Computed values

| Compound | Space group | Case | measured | Functional | Remark | Result |
|---|---|---|---|---|---|---|
| Mg₄Hg₄SeSTe₆ | Cm | - | - | GGA-PBEsol | - | formation energy -0.5 eV per atom |
| MnRhNiGa | F4̄3m | - | - | HSE06 hybrid DFT | - | magnetic moment 1.3 μB per atom |
| HfZr2 | P-62m | Mn substituting for Zr (next to 6 Hf and 6 Zr), 1 in 24 | - | r2SCAN meta-GGA | - | density of states within about 0.4 eV of the Fermi level 0.922 states/eV per atom; spin polarisation near the Fermi level 3.70 %; net spin moment of the cell 4.752 μB; largest spin moment on one atom 4.233 μB |
| Fe₂CoPt₃ | P4/mmm | - | - | r2SCAN meta-GGA | - | formation energy -0.3 eV per atom |
| CaYAl₂Si₂ | C2/m | - | - | r2SCAN+SOC | - | density of states within about 0.4 eV of the Fermi level 0.366 states/eV per atom |
| MnFe₂Al | I4/mmm | Mn-site Cd (CdMn), substituted fraction x = 1/8 | - | HSE06 hybrid DFT | - | computed gap between filled and empty levels 0.000 eV; net spin moment of the cell 31 μB; largest spin moment on one atom 3.865 μB |
| SrTa₄O₁₁ | P6₃22 | Ta-site Ir (IrTa) (site 2 of 2), substituted fraction x = 1/8 | - | HSE06 hybrid DFT | doubtful | computed widest gap near the Fermi level 2.233 eV |
| KTaO₃ | R3̄ | (112̄0) slab, 10.9-Å-thick slab | KTaO3 (Pm-3m): band gap = 3.6 eV (n-type) | HSE06 hybrid DFT | - | computed band gap 6.0 eV |
| TaAu | - | (101) surface slab, thickness ≈ 12 Å, indexed as {111} in the underlying cubic cell, Nb substituted for the outermost Ta | - | rev-vdW-DF2 | - | work function 4.8 eV |
| Ba₄InGa₃Bi₄ | P3m1 | - | - | GGA-PBEsol | - | energy of mixing from BaGaBi and BaInBi in the P3m1 structure 3.633 meV/atom |
| EuCl₂ | Pnma | (010) slab, 4.4-Å-thick slab | - | HSE03 | - | largest spin moment on one atom 6.931 μB |
| Ti₄Hf₃C₃N₄ | I4mm | - | - | GGA-PBEsol | - | formation energy -1.5 eV per atom |